Simulation summary

At the PBE0-D3(BJ) level, gaseous SbI3 shows a central-atom-to-ligand Sb-I distance of 2.716 Å, an IAO net atomic charge on the central antimony atom of 0.58 e and a net atomic charge of the central antimony atom by Bader partitioning of 0.99 e.